{"compound": "Σ5 (310)[001] symmetric tilt coincidence-site-lattice boundary in CsCl-type RhAl with Cu occupying the Al site", "system": "substituting on the most open Al site, one solute atom per 0.84 nm²", "method": "DFT-r2SCAN", "remark": "not checked against measurements", "energy of the segregated solute minus that of the solute on a substitutional site in bulk RhAl [eV]": 0.30}